Calculated properties

C₃₀H₃₀N₄O₈ (space group P1̄, #2) was studied in r2SCAN+rVV10, where its electron mass (at 5° from a) equals 2.2 m_e, its electron mass (at 11° from [01−1]) equals 4.5 m_e and its electron mass (at 12° from [1−1−1]) equals 31 m_e.
Sr₂NpTiO₆ (space group C2/m, #12) was studied in r²SCAN, where its volume equals 13.9 Å³ per atom.
Within r²SCAN, Y₃Mg₂VS₈ (space group R3̄m, #166) is found to have a nearest neighbours (Mg–S) of 2.42 Å, a nearest neighbours (V–S) of 2.53 Å and a nearest neighbours (Y–S) of 2.69 Å.
Within r²SCAN, TbNiIn₂ (space group Cmcm, #63) is found to have a colour CIELAB (L*) of 77, a colour CIELAB (a*) of 0.00, a colour CIELAB (b*) of 5 and a colour CIELAB (C*) of 5.
Within r²SCAN, La₄Ir₃ (space group C2/m, #12) is found to have a states at the Fermi level per eV per atom of its element (La 5d) of 0.64, a states at the Fermi level per eV per atom of its element (La 4f) of 0.059 and a states at the Fermi level per eV per atom of its element (Ir 5d) of 0.16.
ordered K₀.₅Li₀.₅I (space group Cmcm, #63) was studied in HSE, where its computed band gap equals 4.89 eV.
Within r²SCAN, SrNi5B2 (space group Immm) is found to have a resistivity times mean free path along worst axis of 23.0 ×10⁻¹⁶ Ω m².
NdHo₃S₆ (space group P2₁/m, #11) was studied in HSE (remark: 4f levels left out), where its computed least direct gap equals 1.80 eV.